According to PBEsol on r2SCAN geometries, one impact of a neutral 15 eV Ar atom on (100)-oriented silicon with 13.5 × 10¹⁴ fluorine atoms/cm² added to its bare p(2×2) asymmetric-dimer surface (incident along the normal, aimed at a point 0.1 Å from the highest atom, which is F, on a line that passes 0.10 Å from F 1.0 Å above the top and 1.01 Å from Si 0.2 Å below the top, slab at 0 K) (remark: not checked against measurements; one trajectory, not a mean) has an E_final − E_initial (relaxed slab + outgoing species at rest vs. untouched slab + free projectile) of 3.23 eV.